Task: estimate the r²SCAN+SOC result for Ta5Mn4Ni (P4/mmm, #123) (+1% biaxial strain in the (001) plane).
Answer: N(E) within ~0.2 eV of E_F 0.590 states/eV per atom

Task: estimate the PET-OMat-S (machine-learned potential) result for Ti2RuGe2 (P4/mbm, #127).
Answer: compression modulus 148 GPa

Q: What does r²SCAN+SOC give for W4Fe (I4/m, #87)?
A: The N(E) within ~0.2 eV of E_F is 0.539 states/eV per atom, the largest atomic spin magnetic moment is 2.545 μB and the maximum absolute site-resolved orbital moment m_orb is 0.155 μB.

Task: estimate the r²SCAN+rVV10 result for Ga3Al3P4Sb2 (P3m1, #156) (remark: doubtful: it includes the strain energy of another functional's geometry).
Answer: formation energy per atom -0.37 eV atom⁻¹